First-principles data

| crystal | case | theory | remark | ω<sub>harm</sub> [cm^-1] | harmonic wavenumber after deuteration (H → D) [cm^-1] |
|---|---|---|---|---|---|
| α-cristobalite SiO2(101) with 4.9 single silanols per nm² | band of the Hf-N stretch of NH2 bonded to Hf and N (one mode per cell) at the reacting site after the step O-HfCl3* + N2H4 → O-HfCl2(NHNH2)* + HCl (earlier: HfCl4 binds at O-H and loses Cl as HCl), 1.6 nm² cell | r2SCAN+rVV10 | such values missed their lab check in r2SCAN+rVV10; the product may have lower forms; less sure, as it couples to atoms that were held | 353 | 332 |